First-principles data

Q: What does rev-vdW-DF2 give for RhCl(CO)2(ads) on Si-precovered Rh(211) with an Si areal density of 3.7 × 10^14 cm⁻² (slab cell with a surface area of 1.07 nm²) (remark: this method missed its lab check on clean surfaces; a bond is so stretched that an adsorbate may be little more than its pieces; a ligand is bound by another atom than usual; an adsorbed state may be short-lived; it may split as it lands)?
A: The adsorption energy (negative values indicate binding) is -4.48 eV.

Task: estimate the optB88-vdW//rev-vdW-DF2 result for AlH3(N(CH3)3) adsorbed on Mo(110) precovered with 2.3 (Cp) per nm² (1.75 nm² cell) (remark: the same calculation in rev-vdW-DF2 missed its lab check on clean surfaces; it may split as it lands).
Answer: adsorption energy (negative values indicate binding) -3.20 eV